Calculated properties

* ZnIn2SnN4 (space group Pmn21, No. 31), (110) face: DFT (r2SCAN) ionization energy 5.5 eV
* pyrochlore Tl2Ge2O7, (110) face: DFT (r2SCAN) ionization energy 6.8 eV
* CsK2LuNb2O8 (space group P-3, No. 147), (0001) face: DFT (r2SCAN) ionization energy 6.2 eV
* La2ScAlO6 (space group I4/m, No. 87), (100) face: DFT (r2SCAN) ionization energy 6.1 eV